Q: What does r2SCAN+rVV10 give for Sn–Ge–Te glass (12 at.% Sn, 22 at.% Ge and 66 at.% Te) (remark: a learned potential made the glass)?
A: The isochoric specific heat capacity from harmonic phonons at 500 K is 0.216 J g⁻¹ K⁻¹ and the isochoric specific heat capacity from harmonic phonons at 600 K is 0.217 J g⁻¹ K⁻¹.

Q: What does r2SCAN+rVV10 give for amorphous In55Sn45 oxide (remark: a learned potential made the glass)?
A: The isochoric specific heat capacity from harmonic phonons at 100 K is 0.160 J g⁻¹ K⁻¹, the isochoric specific heat capacity from harmonic phonons at 150 K is 0.234 J g⁻¹ K⁻¹, the isochoric specific heat capacity from harmonic phonons at 200 K is 0.291 J g⁻¹ K⁻¹, the isochoric specific heat capacity from harmonic phonons at 250 K is 0.334 J g⁻¹ K⁻¹, the isochoric specific heat capacity from harmonic phonons at 300 K is 0.365 J g⁻¹ K⁻¹ and the isochoric specific heat capacity from harmonic phonons at 400 K is 0.403 J g⁻¹ K⁻¹.